Formula; Symmetry; Theory; Mean linear thermal expansion at 300 K in the full quasi-harmonic approximation by r2SCAN [10⁻⁶/K]; Share of the positive part of the expansion at 300 K that modes with a negative Grüneisen parameter cancel, by r2SCAN [%]; Product of Young's modulus and the square of r2SCAN's mean linear expansion at 300 K with dispersion forces [J/(m³ K²)]
Li2C2; Immm; r²SCAN+rVV10; 30.2; 0.00; 55.9